DFT results

Compound & Space group & Theory & Remark & Enthalpy of formation [eV/atom] \\
\hline
InAl3P2As2 & R3m & vdW-DF-cx & doubtful: it includes the strain energy of another functional's geometry & -0.42 \\